Calculated properties

Calculations on WSiC2 in R3m with DFT-r2SCAN yield a density of states N(E) averaged over approximately EF ± 0.4 eV of 0.378 states/eV per atom.

Calculations on Sr3Ca5 in I4/mmm with r2SCAN+D3(BJ) yield a density of states N(E) averaged over approximately EF ± 0.4 eV of 1.109 states/eV per atom, a VRH shear modulus G of 7.87 GPa, a Hill-averaged Young's modulus of 20.25 GPa, a ΔH_mix from the Fm-3m end members Sr and Ca of 20.19 meV/atom, a ν (Hill average) of 0.286 and a polycrystalline longitudinal elastic wave velocity vl of 3.579 km/s.

Calculations on Ta substituting for Nb (site 1 of 2) in Nb2WMoS8 in Pmm2 (1 in 8) with GFN1-xTB (tight binding) yield a density of states N(E) averaged over approximately EF ± 0.4 eV of 0.636 states/eV per atom.

Calculations on the Pb_Ag defect in AgLi5AlSn in R3m (1 out of 4) with PBE+D3(BJ) yield a density of states N(E) averaged over approximately EF ± 0.4 eV of 0.298 states/eV per atom.

With PW91, we obtain for a neutral Ge interstitial in SnSiGe2 in R3m (28-atom cell) a density of states N(E) averaged over approximately EF ± 0.4 eV of 0.150 states/eV per atom.

With DFT-r2SCAN, we obtain for the Cl_C defect in Zr2CSn MAX phase (1 out of 8) a density of states N(E) averaged over approximately EF ± 0.4 eV of 0.354 states/eV per atom.

Calculations on AuCu2AsS4 in P-42m with DFT-PBE yield a density of states N(E) averaged over approximately EF ± 0.4 eV of 0.481 states/eV per atom.

Calculations on rock-salt HfN in Fm-3m with DFT-PBEsol yield a density of states N(E) averaged over approximately EF ± 0.4 eV of 0.275 states/eV per atom.